{"compound": "Hg2SeTe2Zn", "space_group": "Imm2", "method": "r2SCAN+D3(BJ)+SOC", "remark": "doubtful: so small a gap may close between the k-points", "calculated E_g [eV]": 0.03}
{"compound": "Au4InY", "space_group": "Cmmm", "method": "HSE03", "calculated E_g [eV]": 0.00}
{"compound": "strontium peroxide (SrO2)", "space_group": "Immm", "system": "+1% uniaxial strain along [100]", "method": "MGGAC", "calculated E_g [eV]": 3.10}
{"compound": "As2Ga4PSb", "space_group": "I-4", "system": "-2% uniaxial strain along [110]", "method": "LC-ωPBE", "calculated E_g [eV]": 5.53}
{"compound": "ZrTa2Pd3Zn6", "space_group": "Imm2", "method": "PBEsol", "calculated E_g [eV]": 0.00}
{"compound": "CaCuO2", "space_group": "P4/mmm", "system": "+3% biaxial strain in the (100) plane", "method": "HSE06", "calculated E_g [eV]": 0.00, "experiment": "unstrained CaCuO2 (P4/mmm): band gap = 1.5 eV"}
{"compound": "Al6AsSb5", "space_group": "P3m1", "system": "on the lattice of Ga6AsSb5", "method": "TASK", "calculated E_g [eV]": 1.65}
{"compound": "AlNbO6Pb2", "space_group": "Fm-3m", "method": "HSE06", "calculated E_g [eV]": 3.66}
{"compound": "PbSrTe2", "space_group": "R-3m", "method": "HISS", "calculated E_g [eV]": 2.34}
{"compound": "Ce2N2Se", "space_group": "P-3m1", "system": "-1% biaxial strain in the (0001) plane", "method": "HSE06", "calculated E_g [eV]": 1.96}
{"compound": "lithium metaplumbate (Li2PbO3)", "space_group": "C2/c", "method": "CAM-B3LYP", "calculated E_g [eV]": 5.60}
{"compound": "LaNiCuGa", "space_group": "R3m", "method": "r2SCAN+rVV10", "calculated E_g [eV]": 0.00}